wurtzite AlN alloyed with In at 16.7% of the cation sites, (0001) film at -2% biaxial strain, one quasi-random Al40In8N48 cell, single domain by DFT-PBEsol (remark: not checked against measurements) → elastic constant C11 370 GPa, elastic constant C12 156 GPa, elastic constant C13 109 GPa, elastic constant C33 387 GPa, elastic constant C44 88 GPa
AlN in the B4 (wurtzite) structure, (0001) film at +3% biaxial strain, single domain by DFT-r2SCAN (remark: not checked against measurements) → elastic constant C11 351 GPa, elastic constant C12 95 GPa, elastic constant C13 103 GPa, elastic constant C33 294 GPa, elastic constant C44 133 GPa